Calculated properties

Compound, Space group, Theory, Result
BaPd2GeSb, P4/nmm, r2SCAN meta-GGA, "electrons per atom (filled shells, Ba 5p) 6.0; band centre from the Fermi level (filled shells, Ba 5p) -13.21 eV; electrons per atom (filled shells, Pd 4d) 9.3; band centre from the Fermi level (filled shells, Pd 4d) -3.17 eV; electrons per atom (filled shells, Ge 4s) 1.6; band centre from the Fermi level (filled shells, Ge 4s) -8.26 eV"
Ba2Ag3AlSn4, P-4m2, r2SCAN meta-GGA, "electrons per atom (filled shells, Sn 5s) 1.6; band centre from the Fermi level (filled shells, Sn 5s) -7.25 eV; electrons per atom (filled shells, Sn 5p) 3.2; band centre from the Fermi level (filled shells, Sn 5p) -2.44 eV"
orthorhombic CaTi2O10P2, Fdd2, r2SCAN meta-GGA, "electrons per atom (filled shells, Ti 3d) 1.9; band centre from the valence band top (filled shells, Ti 3d) -3.01 eV; electrons per atom (filled shells, P 3p) 1.0; band centre from the valence band top (filled shells, P 3p) -5.61 eV; electrons per atom (filled shells, O 2p) 5.0; band centre from the valence band top (filled shells, O 2p) -2.94 eV"
orthorhombic Zn4YSr2Si4, Immm, r2SCAN meta-GGA, "electrons per atom (filled shells, Y 4d) 2.3; band centre from the Fermi level (filled shells, Y 4d) -2.16 eV; electrons per atom (filled shells, Zn 3d) 9.9; band centre from the Fermi level (filled shells, Zn 3d) -7.75 eV; electrons per atom (filled shells, Si 3p) 3.8; band centre from the Fermi level (filled shells, Si 3p) -2.89 eV"
rhombohedral NaK4F5, R-3m, r2SCAN meta-GGA, "electrons per atom (filled shells, K 3p) 6.0; band centre from the valence band top (filled shells, K 3p) -9.72 eV; electrons per atom (filled shells, F 2p) 5.8; band centre from the valence band top (filled shells, F 2p) -0.41 eV"
Y6AuS5, C2/m, r2SCAN meta-GGA, "electrons per atom (filled shells, Y 4d) 2.2; electrons per atom (filled shells, Au 5d) 9.5; band centre from the Fermi level (filled shells, Au 5d) -5.51 eV; electrons per atom (filled shells, S 3p) 4.7; band centre from the Fermi level (filled shells, S 3p) -5.24 eV"
RbKGa3, I4/mmm, r2SCAN meta-GGA, "electrons per atom (filled shells, Ga 4p) 2.3; band centre from the valence band top (filled shells, Ga 4p) -2.50 eV"
cubic BiSn2In, Fm-3m, r2SCAN+rVV10, "electrons per atom (filled shells, Sn 5p) 2.3; band centre from the Fermi level (filled shells, Sn 5p) -3.02 eV; electrons per atom (filled shells, Bi 6s) 1.9; band centre from the Fermi level (filled shells, Bi 6s) -10.78 eV; electrons per atom (filled shells, Bi 6p) 2.9; band centre from the Fermi level (filled shells, Bi 6p) -3.21 eV"
Ni12Ga3Ge, P4/mmm, r2SCAN meta-GGA, "electrons per atom (filled shells, Ge 4s) 1.5; band centre from the Fermi level (filled shells, Ge 4s) -9.71 eV; electrons per atom (filled shells, Ge 4p) 3.0; band centre from the Fermi level (filled shells, Ge 4p) -4.95 eV"
monoclinic HfBaCl6, C2/c, r2SCAN+rVV10, "electrons per atom (filled shells, Ba 5p) 6.0; band centre from the valence band top (filled shells, Ba 5p) -10.77 eV; electrons per atom (filled shells, Hf 5d) 2.4; electrons per atom (filled shells, Cl 3p) 5.5; band centre from the valence band top (filled shells, Cl 3p) -1.47 eV"
monoclinic C9H8N3O5SV, P2_1/m, r2SCAN+rVV10, "electrons per atom (filled shells, N 2p) 3.3; band centre from the valence band top (filled shells, N 2p) -5.36 eV; electrons per atom (filled shells, H 1s) 0.5; band centre from the valence band top (filled shells, H 1s) -6.86 eV; electrons per atom (filled shells, S 3p) 3.7; band centre from the valence band top (filled shells, S 3p) -4.25 eV"
monoclinic SrIBr2, C2/m, r2SCAN+rVV10, "electrons per atom (filled shells, I 5p) 5.0; band centre from the valence band top (filled shells, I 5p) -1.79 eV; electrons per atom (filled shells, Br 4p) 5.7; band centre from the valence band top (filled shells, Br 4p) -1.83 eV"
triclinic C10H11N3O4, P-1, r2SCAN+rVV10, "electrons per atom (filled shells, N 2p) 3.5; band centre from the valence band top (filled shells, N 2p) -5.53 eV"
triclinic KCuS2O8, P-1, r2SCAN meta-GGA, "electrons per atom (filled shells, O 2p) 4.8; band centre from the valence band top (filled shells, O 2p) -2.91 eV"
Ti3CoPt, P21/m, r2SCAN meta-GGA, "electrons per atom (filled shells, Ti 3d) 2.9; band centre from the Fermi level (filled shells, Ti 3d) -1.85 eV; electrons per atom (filled shells, Co 3d) 7.8; band centre from the Fermi level (filled shells, Co 3d) -2.20 eV; electrons per atom (filled shells, Pt 5d) 8.8; band centre from the Fermi level (filled shells, Pt 5d) -4.31 eV"
tetragonal InCo5Sc2B2, P4/mbm, r2SCAN meta-GGA, "electrons per atom (filled shells, In 5p) 2.6; band centre from the Fermi level (filled shells, In 5p) -3.34 eV; electrons per atom (filled shells, B 2p) 2.7; band centre from the Fermi level (filled shells, B 2p) -3.99 eV"
orthorhombic Ni3Co7, Amm2, r2SCAN meta-GGA, "electrons per atom (filled shells, Co 3d) 7.7; band centre from the Fermi level (filled shells, Co 3d) -2.99 eV; electrons per atom (filled shells, Ni 3d) 8.8; band centre from the Fermi level (filled shells, Ni 3d) -2.41 eV"
C24H16N8O12, P-1, r2SCAN+rVV10, "electrons per atom (filled shells, N 2p) 2.6; band centre from the valence band top (filled shells, N 2p) -5.91 eV"
monoclinic Fe2CdI8, C2/m, r2SCAN+U+rVV10, "electrons per atom (filled shells, Cd 4d) 10; band centre from the valence band top (filled shells, Cd 4d) -7.93 eV; electrons per atom (filled shells, Fe 3d) 6.1; band centre from the valence band top (filled shells, Fe 3d) -5.44 eV; electrons per atom (filled shells, I 5p) 5.4; band centre from the valence band top (filled shells, I 5p) -1.49 eV"
monoclinic Pt19Ge12, C2, r2SCAN meta-GGA, "electrons per atom (filled shells, Pt 5d) 9.0; band centre from the Fermi level (filled shells, Pt 5d) -3.67 eV; electrons per atom (filled shells, Ge 4s) 1.5; band centre from the Fermi level (filled shells, Ge 4s) -9.52 eV; electrons per atom (filled shells, Ge 4p) 2.7; band centre from the Fermi level (filled shells, Ge 4p) -4.67 eV"
tetragonal SnPt4Ca2Si3, P-4m2, r2SCAN meta-GGA, "electrons per atom (filled shells, Si 3p) 3.0; band centre from the Fermi level (filled shells, Si 3p) -4.06 eV"
ZrFeIrIn, F-43m, r2SCAN meta-GGA, "electrons per atom (filled shells, In 5s) 1.1; band centre from the Fermi level (filled shells, In 5s) -6.89 eV; electrons per atom (filled shells, In 5p) 2.5; band centre from the Fermi level (filled shells, In 5p) -3.38 eV"
rhombohedral Ga4Co8Fe3Sc, R-3m, r2SCAN meta-GGA, "electrons per atom (filled shells, Sc 3d) 2.1; band centre from the Fermi level (filled shells, Sc 3d) -2.39 eV; electrons per atom (filled shells, Fe 3d) 6.6; band centre from the Fermi level (filled shells, Fe 3d) -3.09 eV; electrons per atom (filled shells, Co 3d) 7.9; band centre from the Fermi level (filled shells, Co 3d) -1.84 eV"
orthorhombic AgSb5, Cmmm, r2SCAN+rVV10, "electrons per atom (filled shells, Ag 4d) 9.8; band centre from the Fermi level (filled shells, Ag 4d) -4.62 eV; electrons per atom (filled shells, Sb 5s) 1.8; band centre from the Fermi level (filled shells, Sb 5s) -9.21 eV; electrons per atom (filled shells, Sb 5p) 3.3; band centre from the Fermi level (filled shells, Sb 5p) -3.22 eV"